First-principles data

crystal & space group & system & method & remark & result & expt. \\
\hline
ScTaB4 & Pmmm & -1.5% biaxial strain in the (001) plane & PET-OMAD-S (machine-learned potential) & - & energy difference ΔE with respect to the unstrained lattice 7.382 meV/atom; mean in-plane normal stress in the tension-positive convention -8.946 GPa & - \\
InGaAl2S6 & #146 & - & GGA-PBEsol & - & ΔE_f -0.82 eV atom⁻¹ & - \\
ordered W0.5Mo0.5Se2 & - & 2D slab, in-plane strain: +4.5%, biaxial & GFN1-xTB (tight binding) & - & computed E_g (direct) 1.148 eV & - \\
InVTe3 & #156 & - & LDA & - & computed E_g 0.00 eV & - \\
SrHgPCl & Pmm2 & - & r²SCAN+D3(BJ)-ATM & without LO-TO splitting & highest-frequency Γ mode without LO–TO splitting 355 cm⁻¹ & - \\
TaNiAl2 & I4/mmm & - & GGA-PBE & doubtful: it includes the strain energy of another functional's geometry & ΔE_f -0.11 eV atom⁻¹ & - \\
CdS & #186 & under +1.2% shear between [11-20] and [1-100] & GGA-PBE & - & direction-averaged hole mass m_h (harmonic mean) 0.339 m₀; energy difference ΔE with respect to the unstrained lattice 0.205 meV/atom; shear stress τ 0.212 GPa & unstrained CdS (phase not stated): hole mass 0.8 m_e (weighted average) \\
Li2Ge2O5 & #37 & - & SevenNet-l3i5 (machine-learned potential) & - & volume 13.1 Å³ per atom & - \\
AuTl3 & #223 & - & GGA-PBEsol & - & ΔE_f 0.09 eV atom⁻¹ & - \\
Hf2Pt2S7Se & #8 & lattice parameters set to Hf2Sn2S7Se values & GGA-PBEsol & doubtful & direction-averaged hole mass m_h (harmonic mean) 1.149 m₀ & - \\
Nb4Ni3Zn5 & #194 & - & GGA-PBE & - & ΔE_f -0.14 eV atom⁻¹ & - \\
B20 RuGe & #198 & - & MACE-MPA-0 (machine-learned potential) & - & compression modulus 174 GPa & - \\
Ca2BiTaO6 & P4/mmm & - & MACE-MPA-0 (machine-learned potential) & - & ΔE_f -2.33 eV atom⁻¹ & - \\
WRuIrCo & Pmmm & on the lattice of NbRuIrCo & RPBE & - & total magnetic moment per atom 0.00 Bohr magnetons per atom & - \\
ordered W0.75Mo0.25Se2 & #187 & (0001) biaxial strain, ε_∥ = -3%, ε_⊥ = 0 & LDA & - & computed E_g 0.82 eV & - \\
SnGeSi2O8 & #47 & biaxially strained by +1% in the (001) plane & PET-MAD-S 1.6 (machine-learned potential) & - & energy difference ΔE with respect to the unstrained lattice 4.138 meV/atom; mean in-plane normal stress in the tension-positive convention 6.969 GPa & - \\